DFT results

## gas-phase reaction Pt(MeCp)Me3 + H2O → PtMe3(OH) + MeCpH
ωB97M(2)//PBE0-D3(BJ) results
remark: not checked against measurements; a structure keeps a stray imaginary mode
reaction enthalpy at 298 K: 181.9 kJ/mol

## gas-phase reaction Ti(NMe2)4 → TiH(NMe2)3 + MeN=CH2
r²SCAN-D4//PBE0-D3(BJ) results
remark: not checked against measurements
reaction enthalpy at 298 K: 197.5 kJ/mol

## gas-phase reaction tmeda → CH3N(CH3)CH2CH2 + N(CH3)2, tmeda: tetramethylethylenediamine
optB88-vdW//PBE0-D3(BJ) results
remark: not checked against measurements
reaction enthalpy at 298 K: 305.9 kJ/mol

## gas-phase reaction SiI3N(C(CH3)(NCH3))(CH3) → CH3NC(CH3)NCH2 + SiHI3
ωB97M-V//PBE0-D3(BJ) results
remark: not checked against measurements
reaction enthalpy at 298 K: 216.0 kJ/mol